When Y7In8GaTe16 (space group R-3m) is calculated with HSEsol, the net magnetic moment is 0.00 μB/atom.
We ran r²SCAN+rVV10 on orthorhombic strontium metaplumbate (space group Pnma) and found that its net magnetic moment is 0.00 μB/atom.
We ran r²SCANh on half-Heusler MgNiSb (space group F-43m) and found that its net magnetic moment is 0.00 μB/atom.
We ran DFT-r2SCAN on La3Pd2Cu3 (space group Cmcm) and found that its net magnetic moment is 0.00 μB/atom.
We ran DFT-r2SCAN on Ti4GeSb2 (space group I4/mcm) (remark: the magnetic order is undecided) and found that its net magnetic moment is 0.00 μB/atom.
When PdW7Se16 (space group P1) is calculated with r²SCAN+rVV10, the net magnetic moment is 0.00 μB/atom.
When Sr4SnN4 (space group P-1) is calculated with DFT-r2SCAN, the net magnetic moment is 0.00 μB/atom.
When BiNi7S16 (space group R-3) is calculated with DFT-r2SCAN, the net magnetic moment is 0.08 μB/atom.
We ran DFT-r2SCAN on RhNb31N32 (space group Pm-3m) and found that its net magnetic moment is 0.00 μB/atom.
When Zr2BTe (space group P63/mmc) is calculated with DFT-r2SCAN, the net magnetic moment is 0.00 μB/atom.
When Y6Co2Hg (space group Immm) is calculated with DFT-r2SCAN, the net magnetic moment is 0.00 μB/atom.
When NiIrSb6 (space group C2/m) is calculated with r²SCAN+rVV10, the net magnetic moment is 0.00 μB/atom.
When bismuth oxyselenide (space group I4/mmm) is calculated with optB86b-vdW, the net magnetic moment is 0.00 μB/atom.
When Ta3AlC (space group Cmcm) is calculated with revTPSS, the net magnetic moment is 0.00 μB/atom.
When Ta3B2 (space group P4/mbm) is calculated with DFT-PBEsol, the net magnetic moment is 0.00 μB/atom.
When harmunite (monocalcium ferrite) is calculated with DFT-r2SCAN, the net magnetic moment is 0.00 μB/atom.